Calculated properties

the reaction Ru(Cp)* + O* → Ru* + cyclo[CH(O)CHCHCHCH]* on Ru(0001) | optB88-vdW//rev-vdW-DF2 (remark: the same calculation in rev-vdW-DF2 missed its lab check; the saddle is only one stage's, and another may be higher; DFT didn't follow the whole path) | E_TS − E_IS, with the reactants adsorbed separately as the initial state 2.49 eV
cyclo[CH2CH2CH2CH2CH2CH2]* → cyclo[CH2CH2CH2CH2CH2CH]* + H* on Rh(111) | r²SCAN+rVV10//rev-vdW-DF2 (remark: the same calculation in rev-vdW-DF2 missed its lab check; the slab's lower magnetic state isn't used) | E_a from the adsorbed reactant 0.62 eV | transition-state energy referenced to the vapor-phase reactant -0.32 eV
atomic O adsorbed on Al/Sc-terminated Al3Sc(111) | RPBE//rev-vdW-DF2 (remark: the same calculation in rev-vdW-DF2 missed its lab check) | energy of formation from H2O(g) and H2(g) -1.74 eV
clean tungsten (110) surface, reaction nPrCOOH → C4H7O* + O* + H* (in which further bonds part too; nPrCOOH = butanoic acid), 1.13 nm² supercell, gas pressure 10 Pa | transition-state theory on optB88-vdW//r²SCAN+rVV10 (remark: r2SCAN+rVV10 missed its lab check on sticking probabilities; other bonds change too; with estimated vibrations) | log10 of the backward rate constant (s⁻¹) at 250 °C -17.8
CaGe2Pt2 [P4/nmm] | r²SCAN + spin-orbit coupling (remark: not checked against measurements; the phonons aren't converged; the lattice has imaginary phonons at 295 K in one or more functionals) | ρλ along the a axis at constant λ 10.3 ×10⁻¹⁶ Ω m² | resistivity–mean free path product for transport along c, constant-λ approximation 104 ×10⁻¹⁶ Ω m² | directionally averaged resistivity–mean free path product, constant-λ approximation 14.7 ×10⁻¹⁶ Ω m²
splitting of chemisorbed MoO2Br2 into adsorbed MoOBr2 and an oxygen adatom on Si-terminated MoSi2(112) with the tetragonal structure | harmonic transition-state theory on RPBE//rev-vdW-DF2 | log₁₀ of the forward rate constant k_f (s⁻¹) at 200 °C 8.6 | log₁₀ of the forward rate constant k_f (s⁻¹) at 300 °C 9.3 | log₁₀ of the forward rate constant k_f (s⁻¹) at 400 °C 9.8 | lg(k_rev/s⁻¹) at 300 °C, site-normalised, unit coverages 5.3 | log10 of the reactive sticking probability at 300 °C 0.0
GaAs [F-43m], Fe on Ga's site at the As core of the 30° Shockley partial, Burgers vector 1/6⟨112⟩, line along ⟨110⟩, glide plane (111), core structure: glide set, with its core atoms paired along the line, one defect per 16.0 Å of line | r2SCAN (remark: this method missed its lab check in Si) | defect–dislocation binding energy for q = 0, positive for attraction 0.25 eV
diamond (C), interstitial nitrogen atom, charge +1, atom: N with 3 C at 1.26 to 1.40 Å, part of the defect | PBEsol ΔSCF on r²SCAN geometries (remark: such values missed their lab check; less sure, as charge may have moved towards the hole) | N 1s core-level shift with respect to N_C in the +1 charge state -3.50 eV
polar orthorhombic HfO2 (space group 29) with cation-site Ca at 6.25% and compensating O vacancies on 3.12% of the O sublattice, zero stress, single Hf30Ca2O62 SQS, homogeneous polarization switching via Pbcm, O ions crossing the cation planes | r2SCAN (remark: not checked against measurements) | activation barrier for ferroelectric switching 164.2 meV per formula unit | reaction energy of polarization switching, E_final − E_initial, without dopant rearrangement 0.0 meV per formula unit | spontaneous polarization P_s (half the switched charge along c) 65.6 μC cm⁻²
bare Co(0001), reaction HfCl4 → HfCl3* + Cl* at a full inhibitor layer of acetic acid (bound by AcOH → C2H3O2* + ½ H2; 6.8 per nm²), 1.47 nm² cell, gas at 10 Pa | transition-state theory on rev-vdW-DF2//r²SCAN+rVV10 (remark: not checked against measurements; from a constrained structure, not a true saddle; the inhibitors move aside, over an unknown barrier; the top may be a constrained point on the way into the layer; with estimated vibrations) | log10[k(250 °C)/s⁻¹] for the adsorbed precursor state reacting 11.6
Al(CH3)2F adsorbed on Al-terminated RuAl(100) | RPBE//rev-vdW-DF2 (remark: the same calculation in rev-vdW-DF2 missed its lab check on binding energies) | harmonic free energy of adsorption at 10 Pa and 200 °C 0.34 eV | harmonic free energy of adsorption at 10 Pa and 300 °C 0.64 eV | harmonic free energy of adsorption at 10 Pa and 400 °C 0.93 eV
a-GaZnO (Ga:Zn = 1:1), O vacancy holding one H (charge 0; as H on metal; the missing O was bonded to 2 Ga and 2 Zn; nearest metals Zn at 1.9 Å, Zn at 2.0 Å, Ga at 2.4 Å, Ga at 2.4 Å and Zn at 3.1 Å) | r2SCAN (remark: not checked against measurements; a learned potential made the glass; this form is never the stable one in HSE06) | square root of the second central moment of the full EPR spectrum due to In, Ga and H hyperfine interactions 75.2 mT | standard deviation σ of the entire In, Ga and H hyperfine pattern in ESR after removing the nucleus with the largest contribution 3.8 mT | unpaired-spin participation ratio relative to the cell size (about 160 atoms) 0.042
GaInO4Zn [P2/m], gallium vacancy paired with nitrogen at the oxygen position, ordered cations, ground-state configuration in each charge state | DD-r²SCAN (remark: the pair may not be bound; the supercell may bias an open shell's anisotropy; not checked against measurements) | algebraically smallest eigenvalue of P_ij, the elastic dipole tensor, in the -3 charge state with E_F at the valence-band edge (positive if the crystal expands) 3.5 eV | elastic dipole tensor, middle principal component, q = -3, E_F at VBM, positive if the defect expands the lattice 13.0 eV | largest principal value of the elastic dipole tensor in charge state -3 with the Fermi level at the VBM (positive for lattice expansion) 20.7 eV
cubic SrTiO3 [Pm-3m], Co on Ti's site | DD-RSH-CAM | shortest Co–O separation, defect charge -1 1.95 Å | displacement of Co from the lattice site in charge state -1 0.00 Å | shortest Co–O separation, defect charge -2 2.06 Å | displacement of Co from the lattice site in charge state -2 0.00 Å | shortest Co–O separation, defect charge -3 2.05 Å | displacement of Co from the lattice site in charge state -3 0.00 Å
reaction Ti(N(CH3)2)4(g) + 13 AlH(CH3)2(g) → Al3Ti(s) + 4 Al(N(CH3)2)(CH3)2(g) + 6 Al(CH3)3(g) + 13/2 H2(g) | ωB97M-V with measured sublimation enthalpies and rev-vdW-DF2's formation energy of the solid (remark: this method missed its lab check) | reaction enthalpy ΔH at T = 298 K -7.74 eV
electron-impact fragmentation of ReO3(OH) gas into the positive ion ReO3⁺ and the negative ion OH⁻ | r²SCAN-D4//ωB97X-D3(BJ) (remark: not checked against measurements) | thermodynamic threshold energy at 0 K 13.57 eV
HfO4Zr [P21], interstitial aluminum atom, alloy with an ordered atomic arrangement | HSE06 (remark: a lower state may be missing; a charge may not be stable; the host's gap may be too narrow; this method missed its lab check) | (3+/2+) defect level above the top of the valence band 4.50 eV | (3+/2+) defect level below the bottom of the conduction band 1.25 eV | (2+/+) defect level above the top of the valence band 4.65 eV | (2+/+) defect level below the bottom of the conduction band 1.10 eV | (+/0) defect level above the top of the valence band 4.82 eV | (+/0) defect level below the bottom of the conduction band 0.93 eV
amorphous SiO2 with 4.1 OH per nm², reaction O-[C4H12NSi]* + Hf(OiPr)4 → O-Hf(OiPr)3* + [C4H12NSi]OiPr (Hf(OiPr)4 = tetraisopropoxohafnium) at a full inhibitor layer of bis(dimethylamino)dimethylsilane (bound by SiMe2(NMe2)2 + H* → SiC4H12N* + C2H7N; 2.1 per nm²), less one molecule per cell,, 1.45 nm² cell | r²SCAN+rVV10 (remark: an unconfirmed saddle; one patch of a glass that a learned potential made; the reference layer relaxed to a lower form; the slab has a lower form) | shorter forming-or-breaking Si-O distance at the TS 1.75 Å | longer reacting Si–O bond distance at the saddle point 2.44 Å | shorter forming-or-breaking Hf-O distance at the TS 2.05 Å | longer reacting Hf–O bond distance at the saddle point 2.56 Å
AlN [P63mc], silicon on a nitrogen site at an I1-type (0001) stacking fault, q = -1 | r2SCAN (remark: not checked against measurements) | dopant segregation energy at the site closest to the fault plane, taken from the side of the polar fault with the lower dopant energy, negative values meaning segregation is favored -0.232 eV
a-In–Ga–Zn–O with cation ratio In:Ga:Zn = 1:1:4, O atom (neighbours Zn at 1.91 Å (which has 3 O), Zn at 1.96 Å (4 O), Zn at 1.98 Å (4 O), Zn at 2.02 Å (4 O); 2.9 Å from the defect) at an O vacancy (charge +2; the missing O was bonded to 1 In, 1 Ga and 1 Zn; nearest metals In at 2.2 Å, Zn at 2.3 Å, Ga at 2.8 Å, Zn at 3.1 Å and Zn at 3.4 Å) | HSE06 on r²SCAN geometries (remark: such values missed their lab check; a learned potential made the glass; the sign means little, as η is near 1) | C_Q(¹⁷O) 1.19 MHz | EFG asymmetry parameter η 0.87
titanium-doped HfO2, monoclinic P21/c polymorph, 37.5% cation-site doping, relaxed lattice parameters and positions (zero stress), one Hf20Ti12O64 SQS, no configurational averaging | r²SCAN+rVV10 (remark: not checked against measurements) | min(a_pc, b_pc, c_pc) 4.984 Å | intermediate pseudo-cubic cell parameter 5.066 Å | pseudocubic long-axis length 5.202 Å
NiSi [Pnma], interstitial F | RPBE + defect scattering theory (remark: not checked against measurements; a host atom left its site as it relaxed) | direction-averaged residual resistivity per atomic percent in the dilute limit 17.7 μΩ cm per at.%
SiO2 on (001)-oriented Si, O atom (bonded to 2 Si at 1.63 Å with an angle of 128°; 3.4 Å from the defect's centre; 4.7 Å into the amorphous SiO2 from the interface) at a Si dangling bond (backed by three O) (charge 0; spin moment 1 μB; 3.1 Å into the amorphous SiO2 from the interface) in a stack | HSE06 ΔSCF (remark: atoms' shifts narrowly missed their lab check; one small model of the interface; the mean of any spin-split line) | O 1s binding energy shift relative to the average inside the defect-free amorphous SiO2 0.00 eV
Si2W [I4/mmm], cobalt diffusion by exchange with a vacancy, substitutional on the Si site, paired with V_Si | optB86b-vdW on r²SCAN geometries (remark: not checked against measurements; activation energies built on it missed their lab check) | migration barrier within the (001) plane 0.24 eV | upper bound on the migration barrier for three-dimensional diffusion 1.88 eV | energy of the highest solute–vacancy exchange transition state above the lowest-energy solute–vacancy pair 0.12 eV
M-phase (P21/c) HfO2 (011) film with 8 layers of metal ions and vacuum on both sides, NH3 coverage of 3 per 37 Å² on each side | r²SCAN+rVV10 (remark: not checked against measurements; sensitive to the arrangement of H) | interlayer separation Δz between cation planes 7 and 8 (plane 1 on the higher-vacuum-level side) 1.484 Å
Heusler LiNi2Sn | TASK (remark: not checked against measurements; the lattice has imaginary phonons at 295 K in one or more functionals) | total Fermi surface area, summed over both spins 41.7 Å⁻² | Fermi velocity averaged over the Fermi surface 6.65 ×10⁵ m/s | density of states at the Fermi level 0.541 states/(eV atom)
breakup of the free negative ion SOF⁻ into SF⁻ and O fragments | ωB97M-V//ωB97X-D3(BJ) (remark: not checked against measurements) | energy of dissociation at 0 K 4.46 eV
2×2 Ga adatom structure of clean GaN(0001), neutral Ge atom on Ga's site, periodic surface cell, 1.05 nm² | rev-vdW-DF2//r²SCAN+rVV10 (remark: r2SCAN+rVV10 missed its lab check; its electronic state is in doubt; the polar slab has an unscreened field) | segregation energy from the fifth atomic layer to the top atomic layer (a site that bears an adatom) (negative if favourable) -1.05 eV
AsF5(s), molecular solid crystallizing in P63/mmc, primitive cell containing 2 formula units | r²SCAN+rVV10//rev-vdW-DF2 (remark: the same calculation in rev-vdW-DF2 missed its lab check on differences between like compounds; melting and decomposition are ignored) | log₁₀[p_vap(-175 °C)/Pa] -10.1 | log₁₀[p_vap(-125 °C)/Pa] -2.3 | log₁₀[p_vap(-75 °C)/Pa] 1.5 | log₁₀[p_vap(25 °C)/Pa] 5.2 | temperature giving 1 Torr saturation vapor pressure over the solid 210 K
CaHg3 [P63/mmc], at the r2SCAN equilibrium geometry | HSE06 | Fermi velocity averaged over the Fermi surface 10.4 ×10⁵ m/s
gas-phase reaction Ru(C2H5)Cp(CO) + cyclo[NHSiH2NHSiH2] → RuH(cyclo[NSiH2NHSiH2])(C2H5)Cp(CO), second reactant: a molecular model of a silazane ring of two Si; surface modeled: silicon nitride | ωB97X-D3(BJ) (remark: a structure keeps a stray imaginary mode) | H–N bond length (reacting bond, second reactant) 1.00 Å | BO_Mayer(H–N) of the reacting bond in reactant 2 0.96
In3Ni2 [P-3m1], monocrystalline with (10-10) top facet, current flow in the plane of that facet and normal to [-12-10], zero surface specularity | r²SCAN + a Boltzmann size-effect model (remark: not checked against measurements; its bulk resistivity comes from a calculation that missed its lab check) | resistivity of a 5 nm wide square wire at 295 K 31.9 μΩ-cm | resistivity of a 10 nm wide square wire at 295 K 22.0 μΩ-cm | resistivity of a 20 nm wide square wire at 295 K 16.2 μΩ-cm